At the PBEsol level, the point defect As<sub>Se</sub> in chalcopyrite copper gallium selenide (space group I-42d) (biaxial ε<sub>∥</sub> = +1.2% on (001), 25% As) shows an a of 5.657 Å, a cell length c of 10.94 Å, an avg. dopant–NN distance (4 neighbors) of 2.385 Å and a change in average atomic volume of -0.103 %.
At the PBEsol level, the point defect Ti<sub>Bi</sub> (site 1 of 3) in a sheet of Bi<sub>3</sub>SbSe<sub>3</sub>Te<sub>3</sub> (sublattice concentration 1/6) shows an energy of substitution of -1.13 eV.
At the PBEsol level, tetragonal Ga<sub>3</sub>AsN<sub>2</sub> (space group I-4m2) (remark: doubtful: the cell and its end members may not have kept one structure) shows a mixing energy relative to GaN and GaAs in the F-43m structure of 269.1 meV per atom.
At the PBEsol level, MgTe (space group Fm-3m) shows an a of 5.906 Å, a density of 4.898 g/cm3, an average nearest-neighbor distance of 2.953 Å and a mean nearest-neighbour (NN) distance of tellurium for a coordination number of 6 of 2.953 Å. Measurements on MgTe (wurtzite, P63mc) find a density of 3.86 g/cm³ (calculated (X-ray) density).
According to HSE03, rhombohedral In<sub>2</sub>AlScO<sub>6</sub> (space group R3) (remark: doubtful: it includes the strain energy of another functional's geometry) has a mixing energy relative to ScInO<sub>3</sub> and AlInO<sub>3</sub> in the R3c structure of 9.833 meV per atom.
At the PBEsol level, the neutral point defect Kr<sub>i</sub> in monoclinic GeSiN<sub>2</sub>O (space group Cm) (-2.25% biaxial epitaxial strain on (100) (ordered-phase indexing), 30-atom simulation cell) shows a largest displacement of a host atom of 0.363 Å.
At the PBEsol level, γ-CuTi(100) surface (7.8 Å thin film) shows a mean density of states in a window of roughly ±0.2 eV centred on E<sub>F</sub> of 0.998 states/eV per atom.
At the PBE level, hexagonal ordered CdTe<sub>0.25</sub>Se<sub>0.75</sub> (space group P6<sub>3</sub>mc) (remark: doubtful: it includes the strain energy of another functional's geometry) shows a mixing energy relative to CdTe and CdSe in the P63mc structure of 6.642 meV per atom.
According to PET-OMat-S (machine-learned potential), P substituting for Ge (site 3 of 9) in SnGe3 (space group P3m1) (1 in 27) has an energy of substitution of 0.29 eV.
According to PBEsol, a neutral Y-on-Sc antisite in YSc2N3 (space group P-3m1) (24-atom cell, from the pure elements) has an energy of formation of 0.74 eV.
At the r2SCAN level, orthorhombic ordered Sn<sub>0.5</sub>Si<sub>0.5</sub>O<sub>2</sub> (space group Cmmm) shows a maximum zone-centre phonon frequency ω<sub>max</sub> of the modelled cell of 858.3 1/cm.
According to PBE, tetragonal AuKRb<sub>2</sub>O (space group P4/mmm) has a mean atomic volume of 34.3 Å³/atom.